Calculated properties

Cd3SbBr3 (space group Pm-3m) was studied in mTASK, where its electronic density of states near the Fermi level (within about 0.2 eV) equals 0.064 states/eV per atom.